Calculated properties

Formula  Method  Remark  Result
isolated Au adatom on a 1T-PtS2 monolayer  r²SCAN+rVV10  may depend on the cell and k-mesh  distance to the nearest S atom (at its lowest site) 2.56 Å; height above the clean surface's outermost atom (at its lowest site) 1.68 Å; Bader charge (at its lowest site) 0.15 e; magnitude of its Hirshfeld spin moment (at its lowest site) 0.15 μB
a single Ga adatom on monolayer WS2  r²SCAN+rVV10  -  distance to the nearest S atom (at its lowest site) 2.64 Å; height above the clean surface's outermost atom (at its lowest site) 2.09 Å; Bader charge (at its lowest site) 0.50 e; magnitude of its Hirshfeld spin moment (at its lowest site) 0.27 μB
individual Rh adatom on Rh(111) with a 25% monolayer coverage of S  DFT-PBEsol  the added element's arrangement is assumed  distance to the nearest S atom (at the easiest hop's saddle) 2.36 Å; height above the clean surface's outermost atom (at the easiest hop's saddle) 0.37 Å; Bader charge (at the easiest hop's saddle) 0.18 e; magnitude of its Hirshfeld spin moment (at the easiest hop's saddle) 0.00 μB